Computed values

## Co2LiNaO4 (C2/m, no. 12)
PET-OMat-S (machine-learned potential) results
VRH shear modulus G: 81.47 GPa
Hill-averaged Young's modulus: 203.9 GPa
Hill-averaged Poisson ratio: 0.251
longitudinal sound velocity vl (polycrystalline): 7.067 km/s
transverse elastic wave velocity in the polycrystal: 4.073 km/s
Debye temperature from elastic wave velocities: 648.5 K

## HfTa3C4 (P-43m)
PET-MAD-S 1.6 (machine-learned potential) results
VRH shear modulus G: 84.04 GPa
Hill-averaged Young's modulus: 221.8 GPa
highest phonon frequency at q = 0 for the cell used in the calculation: 721.4 cm^-1
mixing energy relative to HfC and TaC in the F-43m structure: -37.19 meV per atom